Formula  Space group  System  Method  Remark  Result
anatase TiO2 co-doped with 2 Ga and 2 Sb on Ti sites per 8 formula units  -  most stable configuration found, fully relaxed cell, P2 symmetry, ideal anatase axes with a ≤ b  r²SCAN+rVV10  not checked against measurements  a 3.818 angstrom; lattice parameter b 3.818 angstrom; unit-cell dimension c 9.658 angstrom; V_cell/Z 35.19 Å^3; max(abs(α − 90°), abs(β − 90°), abs(γ − 90°)) 0.3 °
GaP  F-43m  H in an interstitial site at the coherent twin boundary with (111) twin plane, rotational twin, net charge +1, vs. its bulk ground-state site on whichever side of the polar twin plane is lower in energy  r²SCAN (VASP)  not checked against measurements; uncertain by about 0.005 eV from the potential step across the fault  relative energy of the site coordinated by 1 P, 4.7 Å from the fault centre towards the cation-terminated face 0.009 eV; site energy at 5.8 Å from the fault center toward the anion face, next to 1 P 0.459 eV; site energy at 8.0 Å from the fault center toward the anion face, next to 1 P 0.009 eV; site energy at 8.8 Å from the fault center toward the anion face, next to 1 P 0.460 eV
elementary reaction *Al(acac)I2 → *Al(acac)I + *I over Al/Sc-terminated Al3Sc(111)  -  acac: acetylacetonate  r²SCAN+rVV10//rev-vdW-DF2  the same calculation in rev-vdW-DF2 missed its lab check  activation energy from the adsorbed reactant 0.18 eV; saddle-point energy with respect to the gaseous reactant -2.11 eV
monolayer MoS2 with 5.7 S per nm² replaced by F  -  reaction S(surface) + HF(g) + 1/2 H2(g) → F(surface) + H2S(g), surface area of 1.40 nm² per cell  rev-vdW-DF2//r²SCAN+rVV10  not checked against measurements; a rebuilt layer, which a real surface needn't reach  mean energy of reaction for building up this coverage from zero 1.77 eV; mean energy of reaction for raising the coverage from 2.9 per nm² to this value 1.41 eV
GaN (wurtzite), Zn content 4.17% and Si content 4.17% of cation sites  -  fully relaxed, one Ga44Zn2Si2N48 SQS, uniform switching through the layered hexagonal (P6_3/mmc) structure  PBEsol  not checked against measurements  energy barrier to polarisation reversal, ΔE_b 460.6 meV per formula unit; energy of the switched state relative to the initial state, with the dopant sites unchanged 0.1 meV per formula unit; spontaneous polarization P_s (half the switched charge along c) 134.6 μC/cm2
conversion of surface-bound NH3 to surface-bound NH2 and one H adatom on Rh(111) with acac preadsorbed at an areal density of 1.3 nm⁻²  -  1.57 nm² cell, acac: acetylacetonate  harmonic transition-state theory on rev-vdW-DF2  this method missed its lab check on clean surfaces' barriers; any barrier to entering the layer is left out  log10 of the reactive uptake coefficient at 300 °C, excluding site blocking by the layer -2.9
clean Cu(111)  -  reaction AlMe2(OiPr) → C5H12AlO* + H* (by C-H scission; AlMe2(OiPr) = isopropoxodimethylaluminium) at a full inhibitor layer of acetic acid (bound by AcOH → C2H3O2* + ½ H2; 6.7 per nm²), less one molecule per cell,, 1.48 nm² slab cell, gas phase at 10 Pa  transition-state theory on r²SCAN+rVV10  not checked against measurements; the inhibitors move aside, over an unknown barrier; with estimated vibrations  log10 of the frequency factor for reaction of the adsorbed molecule in s⁻¹ at 250 °C 13.3; log10[k(250 °C)/s⁻¹] for the adsorbed precursor state reacting -0.8
splitting of an adsorbed Si2 molecule into 2 Si adatoms on Ru(0001)  -  -  harmonic transition-state theory on RPBE//rev-vdW-DF2  an adsorbate's atoms are at most weakly bonded to each other  log10 k_fwd (s⁻¹) at 200 °C 9.4; log10 k_fwd (s⁻¹) at 300 °C 9.9; log10 k_fwd (s⁻¹) at 400 °C 10.3